Simulation summary

Formula  System  Method  Remark  Fermi energy relative to the Si VBM at which charge states 0 and -1 are equally stable [eV]  Trap depth below the Si conduction band, 0/-1 transition [eV]  (0/-1) charge transition level above the VBM of amorphous SiO2 [eV]  EC − Et (0/-1, a-SiO2) [eV]
interstitial O near the Si(110)/SiO2 interface  3.2 Å into the amorphous SiO2 from interface 1, bonded to 2 Si at charge 0, bonded to 1 H + 1 Si at charge -2  HSE06  one site in one model; one charge is only metastable; its rebonding leaves an atom further out short of a bond; this method missed its lab check  1.81  -0.69  5.35  2.12